First-principles data

formula & system & method & remark & result \\
\hline
a-In–Ga–Zn–O with cation ratio In:Ga:Zn = 3:2:1 & In atom (bonded to 6 O; to 5 O without the defect; 2.35 Å from the defect) at an O vacancy (charge +2; the missing O was bonded to 1 In and 2 Ga; nearest metals Ga at 1.7 Å, In at 2.3 Å, Ga at 2.9 Å, Ga at 3.0 Å and In at 3.5 Å) & HSE06 on r2SCAN geometries & such values missed their lab check, which had only other elements; a learned potential made the glass & ¹¹⁵In quadrupolar coupling constant C_Q -146 MHz \\
amorphous In-Ga-Zn oxide (In:Ga:Zn = 1:1:4) & In atom (with a share of the trapped electrons; neighbours O at 2.18, 2.22, 2.37 and 2.41 Å; nearest metal Zn at 2.70 Å; 1.45 Å from the defect) at an O vacancy with one H 3.0 Å away (charge -1; as H on metal; the missing O was bonded to 1 In and 2 Zn; the metals nearest to the vacant site are In at 1.5 Å, Zn at 1.7 Å, Zn at 2.6 Å, Ga at 3.1 Å and Zn at 3.1 Å) & HSE06 on r2SCAN geometries & such values missed their lab check, which had only other elements; a learned potential made the glass; metals trap two of the electrons, and in HSE06 such forms are almost never as stable as charge +1 & ¹¹⁵In quadrupolar coupling constant C_Q -233 MHz; ηQ 0.43 \\
amorphous In-Ga oxide (In:Ga = 3:1) & In atom (bonded to 4 O; 3.96 Å from the defect) at an O vacancy with one H 3.2 Å away (charge -1; as H on metal; the missing O was bonded to 4 In; the metals nearest to the vacant site are In at 1.8 Å, In at 1.8 Å, In at 2.4 Å, In at 3.8 Å and In at 3.8 Å) & LAK on r2SCAN geometries & such values missed their lab check, which had only other elements; a learned potential made the glass; metals trap two of the electrons, and in HSE06 such forms are almost never as stable as charge +1 & ¹¹⁵In quadrupolar coupling constant C_Q 248 MHz \\
amorphous InGaO_x (In/Ga = 1/1) & In atom (bonded to 6 O; 3.92 Å from the defect) at two interstitial H from a split H2 (charge 0; as one H on metal and a hydroxyl; the metals nearest to either H are In at 1.8 Å, Ga at 2.3 Å, In at 2.7 Å, In at 2.7 Å and In at 2.8 Å) & LAK on r2SCAN geometries & such values missed their lab check, which had only other elements; a learned potential made the glass & ¹¹⁵In quadrupolar coupling constant C_Q -460 MHz \\
amorphous InZnO_x (In/Zn = 5/1) & In atom (bonded to 5 O at 2.07 to 2.30 Å), defect-free, quenched sample 7 & r²SCAN & such values missed their lab check, which had only other elements; a learned potential made the glass & ¹¹⁵In quadrupolar coupling constant C_Q -271 MHz; ηQ 0.43 \\
amorphous InZnO_x (In/Zn = 2/1) & In atom (bonded to 5 O; 3.88 Å from the defect) at an O vacancy holding one H (charge +1; as H on metal; the missing O was bonded to 1 In and 2 Zn; nearest metals Zn at 1.9 Å, In at 1.9 Å, Zn at 2.4 Å, In at 3.4 Å and In at 3.5 Å) & HSE06 on r2SCAN geometries & such values missed their lab check, which had only other elements; a learned potential made the glass & ¹¹⁵In quadrupolar coupling constant C_Q -214 MHz \\
amorphous In2O3 & In atom (with a share of the trapped electrons; neighbours O at 2.09, 2.14, 2.21 and 2.22 Å; nearest metal In at 3.16 Å; 4.34 Å from the defect) at interstitial H (charge -1; as a hydroxyl; nearest metals In at 2.5 Å, In at 2.7 Å, In at 2.8 Å, In at 2.9 Å and In at 2.9 Å) & HSE06 on r2SCAN geometries & such values missed their lab check, which had only other elements; a learned potential made the glass; it may ionize in a larger cell; metals trap two of the electrons, and in HSE06 such forms are almost never as stable as charge +1; includes a lasting rearrangement of the glass & ¹¹⁵In quadrupolar coupling constant C_Q 235 MHz; ηQ 0.30 \\
a-In–Ga–Zn–O with cation ratio In:Ga:Zn = 2:3:1 & In atom (bonded to 5 O; 3.02 Å from the defect) at an O vacancy holding two H (charge +2; as one H on metal and a hydroxyl; the missing O was bonded to 2 In and 2 Ga; nearest metals Ga at 1.9 Å, Ga at 2.4 Å, In at 2.5 Å, In at 3.0 Å and In at 3.4 Å) & LAK on r2SCAN geometries & such values missed their lab check, which had only other elements; a learned potential made the glass & ¹¹⁵In quadrupolar coupling constant C_Q 305 MHz \\
a-In–Ga–Zn–O with cation ratio In:Ga:Zn = 2:1:3 & In atom (bonded to 5 O; 3.96 Å from the defect) at interstitial H (charge -1; as H on metal; nearest metals Zn at 1.7 Å, In at 1.8 Å, Zn at 2.7 Å, Zn at 2.8 Å and Zn at 3.0 Å) & r²SCAN & such values missed their lab check, which had only other elements; a learned potential made the glass; usually not the lowest form at this charge; includes a lasting rearrangement of the glass & ¹¹⁵In quadrupolar coupling constant C_Q 53 MHz; ηQ 0.45 \\
a-In–Ga–Zn–O with cation ratio In:Ga:Zn = 3:1:2 & In atom (bonded to 6 O; 3.92 Å from the defect) at an O vacancy holding one H (charge +1; as H on metal; the missing O was bonded to 1 In and 2 Zn; nearest metals Zn at 1.9 Å, Zn at 2.0 Å, In at 2.1 Å, In at 3.3 Å and Ga at 3.4 Å) & HSE06 on r2SCAN geometries & such values missed their lab check, which had only other elements; a learned potential made the glass & ¹¹⁵In quadrupolar coupling constant C_Q 295 MHz \\
amorphous InGaO_x (In/Ga = 1/5) & In atom (bonded to 5 O; 3.90 Å from the defect) at interstitial H (charge -1; as a hydroxyl; nearest metals Ga at 2.3 Å, Ga at 2.5 Å, Ga at 2.6 Å, Ga at 2.7 Å and Ga at 2.9 Å) & r²SCAN & such values missed their lab check, which had only other elements; a learned potential made the glass; metals trap two of the electrons, and in HSE06 such forms are almost never as stable as charge +1; includes a lasting rearrangement of the glass & ¹¹⁵In quadrupolar coupling constant C_Q -253 MHz; ηQ 0.53 \\
amorphous InZnO_x (In/Zn = 1/3) & In atom (with a share of the trapped electrons; neighbours O at 2.09, 2.17 and 2.23 Å; nearest metal Zn at 2.62 Å; 2.74 Å from the defect) at interstitial H (charge -1; as a hydroxyl; nearest metals Zn at 2.3 Å, Zn at 2.5 Å, Zn at 2.7 Å, In at 2.7 Å and In at 2.7 Å) & HSE06 on r2SCAN geometries & such values missed their lab check, which had only other elements; a learned potential made the glass; it may ionize in a larger cell; metals trap two of the electrons, and in HSE06 such forms are almost never as stable as charge +1 & ¹¹⁵In quadrupolar coupling constant C_Q -285 MHz; ηQ 0.71 \\